DFT results

LDA on rescaled PBEsol geometries run on Ni (nickel) in Fm-3m, {100}-microfaceted close-packed step (A step) on the (111) surface, obtained from the unreconstructed stepped (223) surface with single-layer steps and 9.9 Å terraces (remark: the same calculation in r2SCAN+rVV10 missed its lab check) finished: ledge formation energy per edge repeat unit = 469 meV, step line energy = 193.5 meV/Å